Calculated properties

r²SCAN predicts that tetragonal strontium zinc aluminum silicide Sr2Zn4AlSi3 (space group P-4m2, tetragonal) has an electrons per atom (filled shells, Zn 3d) of 9.9, a band centre from the Fermi level (filled shells, Zn 3d) of -7.82 eV, an electrons per atom (filled shells, Al 3p) of 2.8, a band centre from the Fermi level (filled shells, Al 3p) of -3.24 eV, an electrons per atom (filled shells, Si 3p) of 3.9 and a band centre from the Fermi level (filled shells, Si 3p) of -2.93 eV. r²SCAN predicts that monoclinic yttrium tungsten nickel carbide Y2W4Ni3C3 (space group C2/c, monoclinic) has a formation energy of -0.2 eV/atom. r²SCAN gives trigonal magnesium mercury zinc fluoride MgHgZnF6 (space group P-31c, trigonal) an electron density of states mass of 0.52 m_e, an effective density of conduction states at 300 K of 9.4e+18 per cm³, a distance to the next conduction band of 1.21 eV, a hole mass of 3.1 m_e, a hole density of states mass of 7.0 m_e and an effective density of valence states at 300 K of 4.6e+20 per cm³. r2SCAN+rVV10 gives Cs3Cd2InBr8 (space group P-3m1) a volume of 40 Å³/atom. r²SCAN gives monoclinic zirconium vanadium tin carbide Zr2V4Sn3C3 (space group C2/c, monoclinic) a states at Fermi level with spin-orbit coupling of 0.56 per eV per atom. r²SCAN gives tetragonal intermetallic YbCoIn5 (space group P4/mmm, tetragonal) a sizes of spin moments (with spin-orbit coupling, Co) of 1.00 μB. r²SCAN gives orthorhombic intermetallic ScMg6Zn6 (space group Immm, orthorhombic) a volume of 18 Å³/atom. r²SCAN gives orthorhombic intermetallic ZrAgAl (space group Cmcm, orthorhombic) a unscreened plasma energy of free electrons of 2.84 eV, a least unscreened plasma energy over polarisations of 1.95 eV, a lowest plasmon of 13.31 eV, a sunlight absorbed by an opaque piece of 43 %, a daylight through a 10 nm film of 18 % and a width of hyperbolic range of 0.00 eV. r²SCAN gives SrPt5As2 (space group Immm) an interband ε2 (3 eV) of 10 and an interband ε2 (5 eV) of 6.8. HSE06 predicts that rhombohedral bismuth magnesium tin oxide Bi2MgSnO6 (space group R3, rhombohedral) has a theoretical band gap of 4.2 eV. r2SCAN+SOC predicts that monoclinic potassium titanium sulfide K2TiS3 (space group C2/c, monoclinic) has a valence spin splitting of 0.00 meV, a valence spin splitting coefficient α of 0.00 eV Å, a conduction spin splitting of 0.00 meV and a conduction spin splitting coefficient α of 0.00 eV Å. r²SCAN predicts that Nd8CoGa3 (space group P63mc) has an elastic constant (C11) of 71.5 GPa, an elastic constant (C12) of 49.2 GPa, an elastic constant (C13) of 36.9 GPa, an elastic constant (C33) of 48.0 GPa and an elastic constant (C44) of 32.2 GPa. r²SCAN gives La4Rh3Cu (space group Pmm2) a resistivity times mean free path along worst axis of 20.4 ×10⁻¹⁶ Ω m². r²SCAN predicts that hexagonal intermetallic Zr3Pd2PtZn3 (space group P-62m, hexagonal) has a reflectance (450 nm) of 50 %, a reflectance (550 nm) of 57 %, a reflectance (633 nm) of 58 % and a reflectance (650 nm) of 58 %. r2SCAN+rVV10 gives monoclinic Te3Se (space group C2/m, monoclinic) an elastic constant (C44) of 27.7 GPa, an elastic constant (C55) of 12.2 GPa, an elastic constant (C66) of 10.4 GPa, an elastic constant (C15) of -0.7 GPa, an elastic constant (C25) of 19.3 GPa and an elastic constant (C35) of 16.5 GPa. r²SCAN gives LaPd4Cu (space group P-6m2) an electrons per atom (filled shells, La 5d) of 1.9, a band centre from the Fermi level (filled shells, La 5d) of -2.80 eV, an electrons per atom (filled shells, La 4f) of 0.2, a band centre from the Fermi level (filled shells, La 4f) of -2.11 eV, an electrons per atom (filled shells, Pd 4d) of 9.3 and a band centre from the Fermi level (filled shells, Pd 4d) of -2.74 eV.